- YAlO2S (P4mm): TASK calculated band gap 5.2 eV
- PbScIO6 (P312, #149): M05 calculated band gap 4.3 eV
- Lu2YLa3O9 (P3m1, #156), -3% biaxial strain in the (10-10) plane: HSE06 calculated band gap 5.2 eV
- marcasite RhN2, +1.6% uniaxial strain along [010]: r2SCAN calculated band gap 0.0 eV
- rock-salt LaN, at 9 GPa: vdW-DF3-opt2 calculated band gap 0.0 eV
- CaLaFe4Si4 (P4/mmm), on the lattice of CaLaFe4Ge4: MS-PBEl calculated band gap 0.0 eV
- GaInCaTe4 (I-4, #82): DD-r2SCANH calculated band gap 1.4 eV
- Ta2ZnO6 (C2, #5), -2.4% biaxial strain in the (001) plane: PBEsol calculated band gap 3.9 eV; vs measured: unstrained Ta2ZnO6 (Pbcn): band gap 4.36 eV
- Hg3SiS2F6 (P-3m1, #164): DD-r2SCANH calculated band gap 5.4 eV
- Hf4CB (I4_1md, #109), on the lattice of Hf4CN: r2SCAN calculated band gap 0.0 eV
- BiIn2Ni3 (P6/mmm, #191), P6/mmm order with 33% unlike pairs: PBEsol calculated band gap 0.0 eV
- MoTi4GeSi2 (Cmcm, #63): HISS calculated band gap 0.0 eV
- ScCd2CuTe4 (I-42m, #121): GAM calculated band gap 1.2 eV
- AuSrAs (P-6m2, #187), +2.4% biaxial strain in the (0001) plane, other dimensions held: HSE03+SOC calculated band gap 0.0 eV
- CdGa2 (I4/mmm), on the lattice of InGa2: WC calculated band gap 0.0 eV
- NbTa3 (Cmcm, #63), +3.38% shear strain between [001] and [100]: HSE06 calculated band gap 0.0 eV